Simulation summary

[PET-OMat-S (machine-learned potential)] Cd4SSeTe2 (R3m), neutral Te-on-S antisite, 32-atom cell, from the pure elements: ΔE_f = 0.23 eV
[r²SCAN] Ti3MoAl8 (Amm2), neutral C interstitial, 36-atom cell, from the pure elements: ΔE_f = 0.23 eV
[MS2] GaAlP2 (P-4m2), neutral Ga self-interstitial (Ga_i), 32-atom cell, μ_i = μ_i(pure element) (remark: doubtful: it includes the strain energy of another functional's geometry): ΔE_f = 4.22 eV
[MACE-MPA-0 (machine-learned potential)] beta-Nb2N, neutral Nb vacancy (V_Nb), supercell of 27 atoms, under nitrogen-rich conditions: ΔE_f = 1.24 eV
[PET-OMat-S (machine-learned potential)] SnSi4C5 (R3m), neutral Sn-on-Si antisite (site 3 of 4), 40-atom cell, from the pure elements: ΔE_f = 2.64 eV
[LDA] Sn4Ge3Si5 (Cm), neutral Si vacancy (V_Si) (site 1 of 5), 36-atom cell, μ_i = μ_i(pure element) (remark: doubtful: it includes the strain energy of another functional's geometry): ΔE_f = 1.42 eV
[r²SCAN] In3GaSb4 (R3m), neutral In vacancy (V_In) (site 1 of 3), 32-atom cell, μ_i = μ_i(pure element): ΔE_f = 2.66 eV
[PBEsol] RuCuAl4 (R-3m), neutral Ru vacancy (V_Ru), 24-atom cell, μ_i = μ_i(pure element): ΔE_f = 1.50 eV
[PET-MAD-S 1.6 (machine-learned potential)] PdSe2 (Pa-3), neutral Se vacancy, 24-atom cell, Pd-rich: ΔE_f = 0.76 eV
[r²SCAN] HfGe5N8 (I-4), neutral N vacancy (V_N) (next to 2 Ge and 1 Hf), 28-atom cell, μ_i = μ_i(pure element) (remark: doubtful: it includes the strain energy of another functional's geometry): ΔE_f = 1.68 eV
[PET-OMat-S (machine-learned potential)] Hf4CN3 (Pm-3m), neutral C vacancy (V_C), 32-atom cell, μ_i = μ_i(pure element): ΔE_f = 1.91 eV
[PBEsol] SnPtS4 (Imma), neutral S antisite on the Pt site (S_Pt), 24-atom cell, μ_i = μ_i(pure element): ΔE_f = 2.62 eV
[r²SCAN] Cd4Hg2SSe5 (Cm), neutral Cd vacancy (V_Cd) (site 1 of 4), 36-atom cell, μ_i = μ_i(pure element): ΔE_f = 3.47 eV
[PET-OMat-S (machine-learned potential)] Mg3Zn4O7 (R3m), neutral Mg vacancy (site 1 of 3), 42-atom cell, from the pure elements: ΔE_f = 7.99 eV
[SevenNet-l3i5 (machine-learned potential)] GeSi3O8 (Cmmm), neutral Si vacancy (V_Si) (site 2 of 2), 24-atom cell, μ_i = μ_i(pure element): ΔE_f = 14.27 eV
[PBE+D3(BJ)] Hf3SSe5 (Cm), neutral Se vacancy (V_Se) (site 2 of 5), 27-atom cell, μ_i = μ_i(pure element): ΔE_f = 3.51 eV
[PET-OMat-S+D3(BJ) (machine-learned potential)] MgZnO2 (P3m1), neutral Zn-on-Mg antisite, 36-atom cell, from the pure elements: ΔE_f = 2.53 eV
[LDA] AgAl (R-3m), neutral Ag-on-Al antisite, 32-atom cell, Ag-rich: ΔE_f = -0.25 eV
[PBEsol] MoP (P63/mmc), neutral Mo vacancy (V_Mo) (site 1 of 2), supercell of 32 atoms, under molybdenum-rich conditions: ΔE_f = 2.77 eV
[PBEsol] Li2Ag4SnGe (R-3m), neutral Li antisite on the Ge site (Li_Ge), 32-atom cell, μ_i = μ_i(pure element) (remark: doubtful): ΔE_f = -0.13 eV
[RPBE] rutile CoF2, neutral Co vacancy (V_Co), supercell of 24 atoms, under cobalt-rich conditions (remark: doubtful: it includes the strain energy of another functional's geometry): ΔE_f = 1.32 eV
[optB88-vdW] ZrMoS4 (P-6m2), neutral S antisite on the Mo site (S_Mo), 24-atom cell, μ_i = μ_i(pure element): ΔE_f = 4.61 eV
[LDA] In3PAsSb (Pm), neutral In antisite on the As site (In_As) (site 1 of 2), 24-atom cell, μ_i = μ_i(pure element) (remark: doubtful: it includes the strain energy of another functional's geometry): ΔE_f = 1.23 eV
[PBEsol] Ge3Si5 (Pmm2), neutral Si vacancy (V_Si) (site 5 of 5), supercell of 32 atoms, under germanium-rich conditions: ΔE_f = 3.27 eV
[PBE] Ge4Si (C2/m), neutral Ge vacancy (V_Ge) (site 2 of 4), supercell of 30 atoms, under silicon-rich conditions (remark: doubtful): ΔE_f = 2.16 eV
[r²SCAN] SnGe4STe4 (Cm), neutral Ge vacancy (V_Ge) (site 1 of 4), 30-atom cell, μ_i = μ_i(pure element): ΔE_f = 0.53 eV
[PET-OMAD-S (machine-learned potential)] Ge5Si11 (Pm), neutral Ge vacancy (V_Ge) (site 4 of 5), supercell of 32 atoms, under germanium-rich conditions (remark: doubtful: the cell, or its vacuum, may be too small for this result): ΔE_f = 2.48 eV
[PBEsol] BaTi2Sb2S (P4/mmm), neutral Ti vacancy, 24-atom cell, from the pure elements: ΔE_f = 0.63 eV
[AM05] Mn6TeSe5 (R32), neutral Se vacancy (site 2 of 2), 24-atom cell, from the pure elements (remark: doubtful: it includes the strain energy of another functional's geometry): ΔE_f = 3.67 eV
[PET-OMat-S (machine-learned potential)] Ni2CuAl3 (Cmmm), neutral Cu vacancy (V_Cu), 24-atom cell, μ_i = μ_i(pure element): ΔE_f = 0.32 eV
[r²SCAN] IrCoAl4 (P4/mmm), neutral Ir vacancy (V_Ir), 24-atom cell, μ_i = μ_i(pure element) (remark: doubtful: it includes the strain energy of another functional's geometry): ΔE_f = 3.47 eV
[SevenNet-l3i5 (machine-learned potential)] Cd2HgS2Se (P3m1), neutral Hg antisite on the Cd site (Hg_Cd) (next to 3 S and 1 Se), 24-atom cell, μ_i = μ_i(pure element): ΔE_f = 0.97 eV